Computed values

Q: What does r2SCAN give for an In-on-Ga substitution (6-fold site) in intermetallic BaIr2Ga3 (Cmcm, orthorhombic) (sublattice concentration 1/12)?
A: The D(E) averaged from about 0.4 eV below to about 0.4 eV above EF is 0.406 states/eV per atom.

Q: What does r2SCAN give for intermetallic La3Cu4Al3In (R3m, rhombohedral)?
A: The D(E) averaged from about 0.4 eV below to about 0.4 eV above EF is 0.421 states/eV per atom.

Q: What does r2SCAN give for a neutral Fe antisite on the Pt site in iron cobalt platinum nitride (FeCo2PtN) (P4/mmm, tetragonal) (30 atoms per supercell)?
A: The D(E) averaged from about 0.4 eV below to about 0.4 eV above EF is 0.551 states/eV per atom, the spin polarisation in the vicinity of the Fermi level is -66.36 %, the total spin magnetic moment of the cell is 41.84 μ_B and the maximum site-projected spin moment is 3.178 μ_B.

Task: estimate the r2SCAN+SOC result for CsCl-type PdCu.
Answer: D(E) averaged from about 0.4 eV below to about 0.4 eV above EF 0.967 states/eV per atom